With PBEsol ΔSCF on r2SCAN+rVV10 geometries, we obtain for a surface In atom (bonded to 3 P, and to Cl of the adsorbate; 0.3 Å below the adsorbate-free surface's top heavy atom) beside reacted Si2Cl6 (split into Cl5Si2 (on P) and Cl (on In)) on clean InP(110) surface (at a coverage of 0.68/nm²) (remark: its lab check passed, but had no case like this; other products may be lower) an In 3d5/2 relative binding energy (substrate line set to zero) of 0.06 eV.